DFT results

RPBE+D4 run on diffusion of the Si self-interstitial along the coincidence interface of C54 TiSi2(001) with two sheets of graphene, matched at 1:4 surface cells, rotated by 0.1°, graphene strained by -2.8% and -3.4%, with a the shortest axis and c the longest (remark: the same calculation in r2SCAN missed its lab check; an idealized interface; its dispersion energy is unsure) finished: energy change on moving the defect from bulk TiSi2 to the boundary (negative if energetically favourable) = -1.92 eV